Simulation summary

Crystal & System & Functional & Remark & Result \\
\hline
reaction NH3* + O* → NH2* + OH* on Ir(111) precovered with 6.8 CN per nm² & 1.03 nm² cell & harmonic transition-state theory on RPBE//rev-vdW-DF2 & the layer rearranges into a higher form than its reference, and a lower one may exist; the search may have missed a lower arrangement of the layer & log₁₀(k$_{1}$/s⁻¹), forward step, per site with θ = 1 for each adsorbed reactant, T = 200 °C -2.6; log₁₀(k$_{1}$/s⁻¹), forward step, per site with θ = 1 for each adsorbed reactant, T = 300 °C 0.3; log₁₀(k$_{1}$/s⁻¹), forward step, per site with θ = 1 for each adsorbed reactant, T = 400 °C 2.3; lg(k$_{rev}$/s⁻¹) at 300 °C, site-normalised, unit coverages 9.9 \\
reaction (CH3)2NNH2* → N(CH3)2* + NH2* on Ru(0001) precovered with 1.3 PhEt per nm² & 1.59 nm² cell, PhEt: ethylbenzene & harmonic transition-state theory on optB88-vdW//rev-vdW-DF2 & the same calculation in rev-vdW-DF2 missed its lab check on clean surfaces' barriers; may be too fast, as any rise to the separated fragments isn't counted & decadic logarithm of the forward rate coefficient in s⁻¹ at 200 °C 10.8; decadic logarithm of the forward rate coefficient in s⁻¹ at 300 °C 11.2; decadic logarithm of the forward rate coefficient in s⁻¹ at 400 °C 11.6 \\